{"formula": "O_i in amorphous InGaZnO4", "case": "at a site where it rests at charge 0 as a peroxide ion, with O bonded to Ga at 2.05 Å, and O bonded to In at 2.15 Å, In at 2.21 Å, In at 2.65 Å", "xc": "HSE06 (relaxed in HSE06)", "remark": "a learned potential made the glass; not checked against measurements, and a related check on crystals missed; one site in one model", "effective correlation energy U [eV]": -0.59}
{"formula": "H interstitial close to the Si(001)/HfO2 interface", "case": "7.9 Å into the Si from interface 2, the lower (001) face of Si against HfO2, bonded to 2 Si at charge +1, bonded to 1 Si at charge -1", "xc": "HISS", "remark": "one site in one model; its depth differs with its charge; the same calculation in HSE06 missed its lab check", "defect effective U parameter centered on charge state 0 [eV]": -0.17}